First-principles data

* amorphous phase of InGaZnO4 (270 K/ps quench), O atom (bonded to 1 In, 1 Ga and 1 Zn; 2.41 Å from the defect) at an O vacancy (charge +2; the missing O was bonded to 1 In, 1 Ga and 1 Zn; nearest metals In at 2.6 Å, Zn at 2.7 Å, Zn at 2.8 Å, Ga at 2.9 Å and In at 3.1 Å): LAK on r2SCAN geometries (remark: such values missed their lab check; a learned potential made the glass; includes a lasting rearrangement of the glass) ¹⁷O quadrupole coupling C_Q (eQV_zz/h) 4.77 MHz